Q: What does HSE06-D3(BJ)//r²SCAN+rVV10 with a ωB97M-V cluster correction give for the etch step (*O)2SiF2 + HF(g) + HF(g) → (*O)SiF3 + *OH + HF(g) (HF breaking the Si-O back bond, with a second HF as the proton's relay; once the site has reacted with 1 HF) on α-quartz SiO₂(101̄0) with 7.6 × 10¹⁴ vicinal silanols cm⁻² (computational cell spanning 1.31 nm² in the surface plane) (remark: not checked against measurements)?
A: The energy change on co-adsorbing the two unreacted molecules (negative means bound) is -1.21 eV, the overall reaction energy (isolated reactants to isolated products) is 0.07 eV and the final-state energy relative to the separated reactants (products still adsorbed) is -0.17 eV.

Task: estimate the r²SCAN result for a ruthenium atom occupying a silicon lattice site (RuSi) in hafnon (HfSiO₄) (remark: this charge state isn't settled).
Answer: Ru–O nearest-neighbour bond length for charge +1 1.80 Å, magnitude of the Ru displacement from its lattice site for defect charge +1 0.01 Å, Ru–O nearest-neighbour bond length for charge -2 1.92 Å and magnitude of the Ru displacement from its lattice site for defect charge -2 0.32 Å

Task: estimate the HSE06 result for F_i near the a-Al₂O₃/a-InGaZnO₄ interface (distance to interface 1 = 0.2 Å, in a-Al₂O₃, CN(Al) = 2 at q = +1, CN(Al) = 3 at q = -1) (remark: one site in one model).
Answer: spin-only total magnetic moment of the supercell, charge state 0 1 μB, shortest bond distance from the F atom, to a neighbouring Al, charge state 0 1.917 Å, IAO partial charge on F (charge state 0) -0.49 e and largest atomic Hirshfeld spin population, on O, charge state 0 0.45 μB

Task: estimate the PBEsol on HSE06 geometries result for Sr on Zr's site next to a vacancy of O in monoclinic ZrO2 (space group P21/c) (charge +1, spin 1/2, on the O site with 3 Zr at a mean 2.09 Å, about C1 symmetry, nucleus: O with 3 Zr at 2.17 to 2.34 Å and 1 O at 2.24 Å, with the most spin) (remark: this charge is never the stable one).
Answer: isotropic ¹⁷O hyperfine constant A_iso -24.0 MHz, anisotropic part b of the ¹⁷O hyperfine interaction (A∥ = a_iso + 2b) -82.6 MHz, ¹⁷O quadrupolar coupling constant CQ -8.93 MHz and net spin within the atom's Voronoi cell 0.551 electrons

Task: estimate the optB86b-vdW result for PtSSe (S-Pt-Se from the top) on HfS₂ in the AbC BcA stacking (stacking notation starts at the bottom, capitals mark anions, common in-plane lattice imposed on the layers) (remark: not checked against measurements; sensitive to the choice of valence shells).
Answer: total energy relative to the AbC AbC-stacked bilayer 17.02 meV per unit cell and d_int (distance between the layers' facing atomic planes) 3.101 Å

Task: estimate the rev-vdW-DF2 result for HN(CH₃)₂ on the Sc/Si-terminated ScSi(010) surface (c < a < b setting).
Answer: shortest interfacial N–Sc bond, adsorbate N to surface Sc 2.36 Å and C–N bond length in the adsorbate 1.47 Å

Task: estimate the DD-r²SCAN result for Tc on Al's site in wurtzite AlN (space group P63mc) (net spin 5 μB at charge -1 and 4 μB at charge -2) (remark: such values missed their lab check).
Answer: reorganization energy in charge state -1, from the optimized geometry of charge state -2 0.92 eV, SHR in charge state -1, from the geometry of charge state -2 30, effective mode energy in charge state -1, one-dimensional -1/-2 configuration coordinate 25 meV, reorganization energy in charge state -2, from the optimized geometry of charge state -1 0.71 eV, SHR in charge state -2, from the geometry of charge state -1 22 and effective mode energy in charge state -2, one-dimensional -1/-2 configuration coordinate 25 meV

Q: What does r²SCAN-D4/SMD//B3LYP-D4 give for the aqueous cleavage of the Si-Si bond of SiF3-SiH2PH2 (a cluster model of phosphorus-doped silicon) by F⁻ (associative pathway, 3 additional explicit waters, etchant concentration 1 mol/L) (remark: this method missed its lab check; no saddle was found, so a constrained structure stands in for it)?
A: The activation free energy from the separated reactants to the first transition state (Si–F bond formation) at 25 °C is 25.3 kJ/mol.

Task: estimate the harmonic transition-state theory on RPBE//rev-vdW-DF2 result for the reaction ScCl3* → ScCl2* + Cl* on Al/Sc-terminated Al3Sc(111) precovered with 5.2 C2H5 per nm² (1.16 nm² cell) (remark: the saddle has no imaginary mode on a rigid slab; the layer rearranges into a higher form than its reference, and a lower one may exist; getting through the layer probably has a higher barrier; may be too fast, as any rise to the separated fragments isn't counted).
Answer: log10 of the forward rate constant in s⁻¹ at 200 °C -2.7, log10 of the forward rate constant in s⁻¹ at 300 °C -0.3, log10 of the forward rate constant in s⁻¹ at 400 °C 1.5 and log10 of the probability of reaction per impinging gas molecule at 300 °C, provided the layer does not block it -16.5

Q: What does HSE06 give for a zinc–vacancy defect pair (ZnGa–VO) in Ga1 In1 O4 Zn1 (space group No. 10) (Ga and Zn ordered in rows, charge 0, spin 1/2, on the O site with 2 Ga and 2 Zn at a mean 1.99 Å, about Cs symmetry, nucleus: Zn with 4 O at 1.97 to 2.12 Å, part of the defect, 3.35 Å from the atom with the most spin) (remark: this charge is never the stable one; the isotropic part lacks core polarization)?
A: The isotropic part of the zinc-67 hyperfine coupling is 58.6 MHz and the ⁶⁷Zn anisotropic hyperfine constant b (A∥ = a + 2b) is 3.70 MHz.

Task: estimate the r²SCAN+rVV10//rev-vdW-DF2 result for solid Fe(C17H29)(C17H23) (C17H29 has SMILES CC(C)(C)c1cc(C(C)(C)C)[c-](C(C)(C)C)c1, C17H23 has SMILES CC(C)(C)c1c[c-](C(C)(C)C)c2ccccc12) (molecular crystal in the P21/c structure, primitive cell of 4 formula units) (remark: the same calculation in rev-vdW-DF2 missed its lab check on differences between like compounds).
Answer: electronic energy change on sublimation (no vibrational terms) 153.0 kJ/mol and sublimation enthalpy at 298 K, estimated as the static lattice energy magnitude minus 2RT 148.1 kJ/mol

Task: estimate the RPBE ΔSCF on r²SCAN+rVV10 geometries result for a surface Rh atom (bonded to 9 Rh, and to C of the adsorbate; 0.2 Å above the adsorbate-free surface's top heavy atom; one of 2 alike) beside the adsorbed product of the step ZnEt* → Zn* + Et* (earlier: ZnEt2 dissociates at its bond to Et) on adsorbate-free Rh (111) facet (surface concentration Γ = 1.01 nm⁻²) (remark: its lab check passed, but had no case like this; the product may have lower forms).
Answer: Rh 3d5/2 BE (vs. EF, one-point calibration to experiment) 307.07 eV and binding energy offset of the rhodium 3d5/2 photoemission peak from the substrate's own peak -0.15 eV

Task: estimate the binary-encounter-Bethe (BEB) theory on G0W0 levels//ωB97X-D3(BJ) result for gaseous AlMe(NH2)2 (name: diamido(methyl)aluminium) (remark: not checked against measurements).
Answer: electron energy at the peak of the ionisation cross section 70 eV

Task: estimate the r²SCAN on HSE06 geometries result for an yttrium–lithium defect pair (Y_Hf–Liᵢ) in baddeleyite-type HfO₂ (q = +1, S = 1/2, approximately C1 symmetry) (remark: a lower, rearranged state exists).
Answer: total spin-up minus spin-down population of the Hf atoms -0.05 electrons, total spin-up minus spin-down population of the Li atoms 0.00 electrons, total spin-up minus spin-down population of the O atoms 1.05 electrons and total spin-up minus spin-down population of the Y atoms -0.01 electrons

Task: estimate the r²SCAN+rVV10 result for the reaction N-H* + GeH4 → N-GeH3* + H2 (first ligand exchange) on β-Si₃N₄(0001) with respective NH₂ and NH surface densities of 6.0 and 6.0 nm⁻² (calculated in a cell of 1.50 square nanometers).
Answer: ZPE correction to the activation energy relative to the adsorbed state -0.09 eV, zero-point energy of the transition state relative to that of the isolated reactants -0.05 eV, zero-point energy correction to the adsorption energy before reaction 0.04 eV and reaction zero-point energy change ΔZPE (infinitely separated reactants to infinitely separated products) -0.17 eV

Task: estimate the r²SCAN ΔSCF result for an O atom (neighbours Ga at 1.83 Å (which has 4 O), In at 2.15 Å (4 O), In at 2.15 Å (5 O); 2.47 Å from the defect) at interstitial H (charge -1; as H on metal; nearest metals In at 1.9 Å, In at 2.0 Å, In at 2.7 Å, In at 2.9 Å and In at 3.5 Å) in a-InGaZnO (In:Ga:Zn = 4:1:1) (remark: not checked against measurements; a learned potential made the glass; usually not the lowest form at this charge; without the cell's charged background, about 0.2 eV higher per unit of positive charge).
Answer: EB(O 1s) − ⟨EB(O 1s, defect-free film)⟩ -0.09 eV

Task: estimate the B3LYP-D4/C-PCM result for the OH⁻ cleavage TS of the Hf-O bond of the HfO₂ cluster model Hf(OH)₃-OHf(OH)₃ in aqueous solution (6 further explicit waters, etchant at 1 mol/L, hydrolysis; at this point: Hf-O breaks).
Answer: Hf–O_LG distance (LG: leaving group) 2.990 Å and imag. freq. (abs. value) 74 1/cm

Q: What does r²SCAN give for an In atom (bonded to 6 O; 2.29 Å from the defect) at an O vacancy (charge +2; the missing O was bonded to 1 In and 2 Ga; nearest metals Ga at 1.7 Å, Ga at 2.2 Å, In at 2.3 Å, Zn at 3.1 Å and In at 3.3 Å) in amorphous In-Ga-Zn oxide (In:Ga:Zn = 2:1:1) (remark: such values missed their lab check, which had only other elements; a learned potential made the glass; includes a lasting rearrangement of the glass)?
A: The ¹¹⁵In C_Q is 214 MHz and the quadrupole asymmetry parameter η is 0.37.

Task: estimate the r²SCAN result for a germanium–hydrogen defect pair (Ge_Y–Hᵢ) in bixbyite Y₂O₃ (q = +2, 6-fold coordinated Y site, host Y–O bond lengths 2.25–2.33 Å).
Answer: q_Bader(Y) for one atom 2.6 Å from the defect center 2.22 e, q_Bader(O) for one atom 3.5 Å from the defect center -1.46 e, O Bader charge averaged over 2 atoms of the type with the lower signed value among 2 types 3.8 Å from the defect center -1.44 e, partial charge q from Bader analysis of one O atom 3.8 Å away from the defect center, the higher in signed value of 2 types there -1.40 e, q_Bader(O) for one atom 3.9 Å from the defect center -1.46 e and q_Bader(Y) for one atom 4.2 Å from the defect center 2.20 e

Q: What does DD-PBE0 on HSE06 geometries give for a gold–sodium defect pair (Au_Si–Naᵢ) in diamond cubic Si (charge +1, spin 1/2, about Cs symmetry, nucleus: Si with 4 Si at 2.35 to 2.44 Å and 1 Na at 2.79 Å, 4.55 Å from the atom with the most spin, mean of 2 alike) (remark: the ground state is unsure)?
A: The net spin within the atom's Voronoi cell is 0.019 electrons.

Q: What does r²SCAN+rVV10 give for Zn adatom at a close-packed Nb(110) step (remark: the program warned about an electronic state; the slab's magnetism may be an artefact)?
A: The total-energy difference, adatom at the base of the step minus adatom on the terrace is -0.634 eV.

Q: What does BEEF-vdW on rescaled rev-vdW-DF2 geometries give for Mn in place of one Ru atom 0.3 Å below the Ru(10-11) surface (remark: the same calculation in rev-vdW-DF2 missed its lab check on pure metals)?
A: The substitutional formation energy referenced to a free Mn atom and solid Ru is -3.56 eV and the segregation energy relative to the equivalent site 4.4 Å below the surface (negative if this site is favored) is -0.26 eV.

Task: estimate the r²SCAN result for N_C at the (111) intrinsic stacking fault in C (space group No. 227) (defect charge 0, associated charge carrier included, high-doping limit) (remark: not checked against measurements).
Answer: segregation energy at the site closest to the fault plane (negative = bound) -0.210 eV

Task: estimate the HSE06 on r²SCAN geometries result for the nearest metal to an H on metal at an O vacancy holding one H (charge +1) in a-InGaZnO (In:Ga:Zn = 1:4:1) (remark: such values missed their lab check; a learned potential made the glass).
Answer: gallium-71 quadrupolar coupling magnitude C_Q averaged across 21 sites where the atom is gallium 22.0 MHz, smallest magnitude of the ⁷¹Ga quadrupole coupling constant C_Q over 21 sites where the metal is Ga 11.7 MHz, maximum absolute ⁷¹Ga quadrupolar coupling constant C_Q among 21 sites where that atom is Ga 29.5 MHz, ⁷¹Ga NMR C_Q magnitude spread (1σ, 21 sites where that atom is Ga) 5.2 MHz, average absolute C_Q of ⁷¹Ga, 14 sites with 3 O and 1 H neighbours 23.4 MHz and average absolute C_Q of ⁷¹Ga, 7 sites with 4 O and 1 H neighbours 19.2 MHz